DFT results

amorphous Al2O3 with 7.2 F per nm², surface Al atom (bonded to F and 3 O; 1.6 Å below the adsorbate-free surface's top heavy atom) beside intact adsorbed AlMe2Cl, coverage 0.90 per nm² by r2SCAN+rVV10 (remark: one small patch, and a learned potential made the glass; the surface is metastable, as it has a lower form; a bond of the surface opens) → bonded Al–F distance 1.65 angstrom, distance from Al to its nearest bonded O neighbour 1.76 angstrom, longest Al–O bond length 1.85 angstrom